DFT results

Within r²SCAN+rVV10, the band of the symmetric C-H stretch of CH3 bonded to N (one mode per cell) at the reacting site after the step (O)2Hf(NEtMe)2* + H2O → (O)2Hf(NEtMe)(OH)* + HNEtMe (earlier: Hf(NEtMe)4 binds at O-H and loses NEtMe as HNEtMe, then the grafted group loses NEtMe as HNEtMe to another O-H) on amorphous SiO2 slab bearing 4.1 OH per square nanometer of surface (1.5 nm² cell) (remark: such values missed their lab check in r2SCAN+rVV10; one small patch, and a learned potential made the glass; the product may have lower forms) is found to have a harmonic wavenumber of 2965 cm-1, a Morse estimate of the anharmonic vibrational wave number of 2830 cm-1 and a vibrational wavenumber in the harmonic approximation with hydrogen exchanged for deuterium of 2128 cm-1.